When an O vacancy with added H and F near the interface of amorphous Al2O3 on amorphous InGaZnO4 (0.4 Å into the a-Al2O3 from interface 2) is calculated with DFT-r2SCAN (remark: one site in one model; one charge is only metastable; includes a wider rearrangement of the stack; the same calculation in HSE06 missed its lab check), the defect level (+2/+1) above EV of a-InGaZnO4 is 2.42 eV, the defect level (+2/0) above EV of a-InGaZnO4 is 1.99 eV and the defect level (+1/0) above EV of a-InGaZnO4 is 1.57 eV.
We ran DFT-HSE06 on defect complex V_O + 2 H near the heterointerface of an amorphous SiO2 film on amorphous InGaZnO4 (0.8 Å into the a-InGaZnO4 from interface 1) (remark: one site in one model; a metastable level; the passivant doesn't stay bonded at the defect; this method missed its lab check) and found that its defect level (+3/+2) above EV of a-InGaZnO4 is 0.93 eV.
When a-HfO2/a-InGaZnO4 interface with a nearby oxygen vacancy (at a depth of 2.7 Å in amorphous InGaZnO4 from interface 1, with 1 Ga, 1 In and 1 Zn nearest neighbors) is calculated with TASK (remark: one site in one model; a metastable level in HSE06; the glass itself may hold the carrier; the same calculation in HSE06 missed its lab check), the defect level (+1/0) above EV of a-InGaZnO4 is 1.57 eV.